First-principles data

| crystal | symmetry | theory | result |
|---|---|---|---|
| SrMg2Pt3 | P6/mmm | r²SCAN | light transmittance τ_v of a 10 nm layer 36 %; spectral extent of optical hyperbolicity 0.00 eV; absorptive part ε_2 of the interband dielectric function averaged from 800 to 2500 nm 24 |
| cubic HfZrCoIr | F-43m | r²SCAN | L* 72; a* coordinate in CIELAB color space 0.00; b* 0.00; chroma in the CIE L*a*b* colour space 0.00 |
| Na2MgHfSe4 | P2/m | r²SCAN | valence-band separation E_v1 − E_v2 0.02 eV |
| rhombohedral Y4CuZn2Ga | R-3m | r²SCAN | imaginary dielectric function ε_2 (interband only) at 3 eV 15; imaginary dielectric function ε_2 (interband only) at 5 eV 6.5 |
| cubic RhPtSi | F-43m | r²SCAN | L* 82; a* coordinate in CIELAB color space -4; b* 1; chroma in the CIE L*a*b* colour space 4 |
| ZrGeSb | P4/nmm | r²SCAN | mean atoms-in-molecules (AIM) charge on Zr 1.47 e; mean atoms-in-molecules (AIM) charge on Ge -0.63 e; mean atoms-in-molecules (AIM) charge on Sb -0.83 e |
| orthorhombic FePd3Cu2 | Cmmm | r²SCAN | average volume per atom 13.4 A^3/atom |
| tetragonal FeAs2O4 | P42/mbc | r2SCAN+U | net spin moment 0.00 Bohr magnetons per atom |